r2SCAN-D4/SMD//B3LYP-D4 run on aqueous cleavage of the Si-H bond of Si-H at a corner of a ten-atom cage cut from silicon and capped with H, as on a (111) face (a cluster model of silicon) by OH⁻ with N(CH3)4⁺, 3 extra explicit H2O, [preassociated etchant] = 1 M, associative mechanism (remark: this method missed its lab check; in ωB97M-V/SMD it lies below a neighboring minimum, so is no barrier from that side) finished: Gibbs energy of the third transition state relative to the separated reactants (H transfer, 25 °C) = 41.8 kJ/mol
optB88-vdW//rev-vdW-DF2 run on SiH2I adsorbed on Co/Si-terminated CoSi(100) precovered with 3.2 Me-amd per nm², 1.56 nm² cell, Me-amd: N,N'-dimethylacetamidinate (remark: the same calculation in rev-vdW-DF2 missed its lab check on clean surfaces; the layer has a lower arrangement that the search missed) finished: formation energy (against SiH4(g), HI(g) and H2(g)) = -1.60 eV
RPBE//r2SCAN+rVV10 run on α-cristobalite SiO2(101) with 4.9 single silanols per nm², reaction O-H* + AlBr3 → O-AlBr2* + HBr (first ligand exchange), 1.63 nm² cell (remark: not checked against measurements) finished: adsorption energy before reaction (negative if bound) = -0.74 eV, reaction energy (from the separated reactants to the separated products) = -0.50 eV, reaction energy (from the separated reactants to the adsorbed products, before desorption) = -0.44 eV, desorption energy of the gaseous product = -0.06 eV
DFT (r2SCAN) run on ordinary Hf–O bond in the vicinity of the interface of amorphous HfO2 on amorphous SiO2, 0.9 Å into the amorphous HfO2 from interface 2, total charge 0, reaction: Hf-O + H2 → Hf-H + H-O (remark: one path at one site in one model; the bonds that change differ from those named; not checked against measurements) finished: forward barrier = 1.38 eV, reverse barrier = 0.57 eV, reaction energy (final less initial state) = 0.81 eV
detailed balance with unit sticking on RPBE//rev-vdW-DF2 run on SiH3CH3 adsorbed on Si/Ti-terminated C54-TiSi2(131) (axes a < b < c) (remark: the same calculation in rev-vdW-DF2 missed its lab check on binding energies) finished: log10 of the desorption rate constant in s⁻¹ (200 °C) = 12.7, log10 of the desorption rate constant in s⁻¹ (300 °C) = 13.3, log10 of the desorption rate constant in s⁻¹ (400 °C) = 13.7
LAK on r2SCAN geometries run on amorphous gallium-zinc oxide (5:1 Ga:Zn), O atom (bonded to 2 Ga and 1 Zn; 3.79 Å from the defect) at interstitial H (charge -1; as H on metal; nearest metals Ga at 1.6 Å, Ga at 1.6 Å, Ga at 2.9 Å, Ga at 3.0 Å and Ga at 3.3 Å) (remark: such values missed their lab check; a learned potential made the glass; usually not the lowest form at this charge) finished: quadrupole coupling C_Q of ¹⁷O = 4.85 MHz
r2SCAN on r2SCAN+rVV10 geometries run on bare Rh(111), C atom (in CH3; bonded to 3 H, and to Rh of the surface) of the adsorbed product of the step SiMe3* → SiMe2* + Me* (earlier: SiMe3(NMe2) dissociates at its bond to NMe2), coverage 1.01 per nm² (remark: the product may have lower forms) finished: Bader charge of C (ground state) = -0.19 e, Bader charge of C (with the core hole, counting its charge) = -1.10 e, adsorbate's gain of Bader electrons with the core hole (which overstates the charge transfer) = 0.78
ωB97M-V/SMD//B3LYP-D4 with 12 explicit outer waters run on the aqueous half-reaction [WO2F2(OH)2]²⁻ + e⁻ ⇌ [WO2F2(OH)2]³⁻ (remark: the method's mean absolute error on like measurements is 0.19 V; a structure keeps a stray imaginary mode) finished: standard reduction potential vs SHE = -1.52 V